| Crystal | Case | Functional | Remark | Nearest Cu neighbour distance from the Br solute [Å] | Nearest N neighbour distance from the Br solute [Å] | net atomic charge of the Br solute (Bader) [e] | Site volume of the Br solute from Voronoi tessellation [Å3] |
|---|---|---|---|---|---|---|---|
| Br segregant at the coincidence interface between Cu(111) and β-Si$_3$N$_4$(0001) | most energetically favourable site, 1 impurity atom per 0.50 nm², cell matching 9:1, misorientation 0°, strain on Si$_3$N$_4$ -0.3%/-0.3% | r2SCAN | an idealized interface, with no sites tried inside the Si3N4 | 2.41 | 3.08 | -0.45 | 15.6 |